SrWO4 in Cmc21, (110) surface, 11.2 Å film; mBEEF (remark: doubtful: the cells may differ in a second way, such as a distortion that only some of them made, so their differences needn't come from the stated change); calculated E_g 3.6 eV
titanium niobium aluminum carbide (Ti3Nb2Al2C3) in R-3m, neutral niobium vacancy, 40-atom cell, from the pure elements; PET-OMat-S (machine-learned potential); ΔE_f 4.2 eV
yttrium hafnium nitride (Y2HfN3) in P-3m1, tantalum substitutional on hafnium, 1 in 4; DFT-r2SCAN; a 3.335 Å; unit-cell parameter c 8.272 Å; average distance from the dopant site to its 6 nearest neighbors 2.253 Å; atomic volume change ΔΩ/Ω_0 -1.045 %
iron aluminum silicide (Fe5AlSi4) in P4/mmm, (101)-oriented surface, 8.1 Å film; DFT-PBEsol; E_vac − E_F 4.5 eV
t-HfO2, (101)-oriented surface, 11.7 Å film; DFT-PBEsol; surface energy per unit area 1.2 J/m^2
iron boride (FeB4) in P63/mmc, aluminum substitutional on boron (7-fold site), 1 in 32; PBEsol+DMFT; largest lasting magnetic moment of any d shell in the paramagnetic regime 0.682 μB; maximum equal-time d-shell moment 1.812 μB
Y2IrPd3Ga4 in P-4m2, Al substituting for Ga (site 2 of 3), 1 in 12; PET-MAD-S 1.6 (machine-learned potential); substitutional energy -0.2 eV
Sc3Se2Te2 in C2/m, (110)-oriented surface, 3.7 Å film; DFT-HSE06 (remark: doubtful: it includes the strain energy of another functional's geometry); surface energy per unit area 0.6 J/m^2
PtSSe3Zr in Cm; MS-PBEl; calculated minimum direct band gap 0.902 eV
yttrium iridium aluminum silicide (YIrAl4Si2) in P4/mmm, silver substitutional on iridium, 1 in 4; DFT-HSE06 (remark: doubtful: it includes the strain energy of another functional's geometry); substitutional energy 3.9 eV
zirconium nickel germanide (ZrNi2Ge3) in I4/mmm, (001)-oriented surface, 11.9 Å film; DFT-r2SCAN; average nearest-neighbor distance 2.416 Å; extent of the slab's atomic coordinates along the surface normal 9.745 Å; closest atom–atom distance 2.241 Å
AsCs2PSr2 in P4mm, neutral cesium vacancy (next to 1 P), 24-atom cell, from the pure elements; DFT-r2SCAN; ΔE_f 2.1 eV
titanium niobium nitride (TiNb2N3) in P-6m2, (11-20)-oriented surface, 8.7 Å film; r2SCAN+D3(BJ)+SOC; density of electronic states g(E) within roughly 0.2 eV on either side of the Fermi level 0.538 states/eV per atom
GePt2Sn in Pmmn, (100)-oriented surface, 7.9 Å film; r2SCAN+SOC (remark: doubtful); density of electronic states g(E) within roughly 0.2 eV on either side of the Fermi level 0.469 states/eV per atom
Ag7AuGe2Sb in Cm; DFT-HSE06; density of electronic states g(E) within roughly 0.4 eV on either side of the Fermi level 0.274 states/eV per atom
Nb3Te2 in I4/mmm; r2SCAN+rVV10 (remark: doubtful: it includes the strain energy of another functional's geometry); ΔH_f -0.4 eV per atom